| Formula | Symmetry | System | Functional | Remark | Result |
|---|---|---|---|---|---|
| rhodium aluminide (RhAl) | No. 221 | random substitution of rhodium by fluorine, concentration 6% on the rhodium sublattice, 2.8 per 100 sites overall | r2SCAN on PBEsol geometries | many defects may have changed form on relaxing | N(EF) 0.18 states/(eV atom) |
| zirconium trialuminide (Al3Zr) | No. 221 | disorder due to antisite defects, LRO parameter 0.74, ordered = 1, random = 0 | LDA on PBEsol geometries | - | N(EF) 0.44 states/(eV atom); per-atom energy increase over the pristine crystal 0.123 eV atom⁻¹ |
| CuAl2 | I4/mcm | randomly placed Al vacancies, 11.9 per 100 lattice sites, or 18% of the Al sites | r2SCAN on PBEsol geometries | the lattice partly rebuilt itself on relaxing; a cell changed shape, which a film might not allow | N(EF) 0.29 states/(eV atom) |
| MoP | P-6m2 | free-standing 1.12 nm thick (10-10) film, 8 atomic layers, unlike faces with the top one P-terminated | PBEsol + non-self-consistent spin-orbit coupling on rescaled r2SCAN geometries | - | N(EF) 0.694 states/(eV atom) |